step Mo((CH3)3CN)2(N(CH3)2)2* ⟶ Mo((CH3)3CN)2(CH3NCH2)(N(CH3)2)* + H* over Mo(321) bearing 5.4 × 10¹⁴ CO cm⁻², 1.67 nm² of surface per periodic cell / harmonic transition-state theory on RPBE//rev-vdW-DF2 (remark: the barrier may be far too high, as the path may not begin at the reactant's lowest pose; may be too fast, as any rise to the separated fragments isn't counted) / log10 of the unblocked reaction probability per gas-surface encounter at 300 °C (no blocking by the layer) -35.6
α-cristobalite SiO2(101) with 4.9 single silanols per nm², band of the Si-O stretch of OH bonded to Si (mixed with the motion of the slab's own bonds; bend of OH bonded to Si; the higher in wavenumber of 2 such; 6 modes per cell) at the reacting site after the step Zr-O-H* + HfCl4 → Zr-O-HfCl3* + HCl (earlier: ZrCl4 binds at O-H and loses Cl as HCl, then H2O replaces the grafted group's Cl with OH, releasing HCl (three times)), 1.6 nm² cell / r2SCAN+rVV10 (remark: not checked against measurements; the product may have lower forms) / surface-normal component of the infrared intensity per cell 70 km/mol
vitreous CaMgSi2O6, reaction Ca-O + H2 → Ca-H + H-O of one molecule with one Ca-O bond, one 2.33-Å bond chosen as typical, the Ca under attack bonded to 8 O, the departing O to 1 Si, 1 Mg and 2 Ca at 84°, 91° and 140° to that bond / r2SCAN on r2SCAN+rVV10 geometries (remark: the same calculation in r2SCAN+rVV10 missed its lab check on reaction energies; a learned potential made the glass; other bonds change too; the search is unsure in glasses with a metal) / energy of reaction from the separated gas molecule and glass, negative when energetically favored 2.05 eV
zinc-blende ZnSe (space group F-43m), As on Se's site, net spin 0 μB at charge +1 and 1 μB at charge 0 / DD-r2SCAN + one-dimensional multiphonon theory with HSE06 coupling (remark: one vibration describes it poorly; from an extrapolated curve; such values missed their lab check badly, and real capture can be far faster) / direct multiphonon-emission cross section for valence-band hole capture at 300 K, q = 0 1.6e-14 cm²